First-principles data

Task: estimate the HSE06 with spin–orbit coupling result for triclinic ordered SnSe$_{1.5}$S$_{0.5}$ [P-1].
Answer: intrinsic carrier density at 600 K 4.4e+15 per cm³ and intrinsic carrier density at 900 K 2.9e+17 per cm³

Task: estimate the r2SCAN with spin–orbit coupling result for hexagonal SrCuBi [P6$_{3}$/mmc] (remark: The undoped crystal's own electrons and holes change the coefficient by 10 μV/K or more up to 10¹⁹ per cm³ at 300 K, up to 10²⁰ at 600 K and up to 10²⁰ at 900 K, and the second set's often at heavier doping and lower temperature too. Those values, of which some even have their sign reversed, hang on the overlap, and on giving electrons and holes the same relaxation time. r2SCAN can close a real gap).
Answer: intrinsic carrier density at 300 K 2.8e+19 per cm³, intrinsic carrier density at 600 K 5.7e+19 per cm³ and intrinsic carrier density at 900 K 9.7e+19 per cm³

Q: What does r2SCAN with spin–orbit coupling give for Ca5Ga2Sb6 [Pbam] (remark: The undoped crystal's own electrons and holes change the coefficient by 10 μV/K or more up to 10¹⁹ per cm³ at 300 K, up to 10²⁰ at 600 K and up to 10²⁰ at 900 K, and the second set's often at heavier doping and lower temperature too. Those values, of which some even have their sign reversed, hang on the gap, and on giving electrons and holes the same relaxation time. r2SCAN usually makes a gap too narrow. HSE06 gives these bands a gap of 0.30 eV)?
A: The intrinsic carrier density at 300 K is 3.2e+18 per cm³, the intrinsic carrier density at 600 K is 2.4e+19 per cm³ and the intrinsic carrier density at 900 K is 5.7e+19 per cm³.

Task: estimate the HSE06 with spin–orbit coupling result for cubic YPd$_{2}$Sb [Fm-3m].
Answer: intrinsic carrier density at 300 K 7.7e+20 per cm³, intrinsic carrier density at 600 K 8.2e+20 per cm³ and intrinsic carrier density at 900 K 9e+20 per cm³

Task: estimate the r2SCAN with spin–orbit coupling result for orthorhombic Li$_{4}$Sr$_{3}$Sb$_{4}$ [Immm] (remark: The undoped crystal's own electrons and holes change the coefficient by 10 μV/K or more up to 10²⁰ per cm³ at 300 K, up to 10²¹ at 600 K and up to 10²¹ at 900 K, and the second set's often at heavier doping and lower temperature too. Those values, of which some even have their sign reversed, hang on the overlap, and on giving electrons and holes the same relaxation time. r2SCAN can close a real gap. HSE06 gives these bands no gap).
Answer: intrinsic carrier density at 300 K 2e+20 per cm³, intrinsic carrier density at 600 K 2.3e+20 per cm³ and intrinsic carrier density at 900 K 2.9e+20 per cm³

Task: estimate the HSE06 with spin–orbit coupling result for 1T-PtSe2 [P-3m1].
Answer: intrinsic carrier density at 300 K 9.3e+18 per cm³, intrinsic carrier density at 600 K 3.2e+19 per cm³ and intrinsic carrier density at 900 K 7.4e+19 per cm³

Q: What does r2SCAN with spin–orbit coupling give for trigonal GeAs$_{4}$Se$_{7}$ [P-3m1] (remark: The undoped crystal's own electrons and holes change the coefficient by 10 μV/K or more up to 10¹⁹ per cm³ at 600 K and up to 10²⁰ at 900 K, and the second set's often at heavier doping and lower temperature too. Those values, of which some even have their sign reversed, hang on the gap, and on giving electrons and holes the same relaxation time. r2SCAN usually makes a gap too narrow. HSE06 gives these bands a gap of 0.66 eV)?
A: The intrinsic carrier density at 300 K is 2.5e+15 per cm³, the intrinsic carrier density at 600 K is 8.2e+17 per cm³ and the intrinsic carrier density at 900 K is 7.9e+18 per cm³.

Q: What does HSE06 with spin–orbit coupling give for tetragonal ordered Sn$_{0.25}$Ge$_{0.5}$Si$_{0.25}$ [I-42d]?
A: The intrinsic carrier density at 600 K is 5e+15 per cm³ and the intrinsic carrier density at 900 K is 2.2e+17 per cm³.